DFT results

compound & system & functional & remark & q_IAO(F) in the ground state [e] \\
\hline
1L WSe2 covered by amorphous HfO2 & added F atom (bonded to 1 Hf at 1.94 Å; 0.1 Å into the monolayer WSe2 from the interface) at a Se vacancy with added 2 F (charge 0; 1.3 Å into the monolayer WSe2 from the interface) in a stack & HSE06 on HSE06+D3(BJ) geometries & one small model of the interface & -0.54 \\